DFT results

compound, case, method, remark, "energy gained by binding F, relative to interstitial F 9.4 Å into Si0.75Ge0.25, for EF at the Si0.75Ge0.25 valence-band edge [eV]", "Eb (positive = bound) vs. F_i at 9.4 Å depth in Si0.75Ge0.25, EF = (EV + EC)/2 of Si0.75Ge0.25 [eV]", "energy to release F into an interstitial site 9.4 Å into Si0.75Ge0.25, Fermi level at the Si0.75Ge0.25 conduction-band minimum [eV]"
Si dangling bond (backed by two Si and one Ge) with added F near the interface of nitrided SiO2 on Si0.75Ge0.25(110) strained to Si, at a depth of 1.0 Å in the Si0.75Ge0.25 from interface 2, r²SCAN, "one site in one model; the site was built around H, so may be tight; a lower structure may be missing; not checked against measurements", 2.87, 3.14, 2.76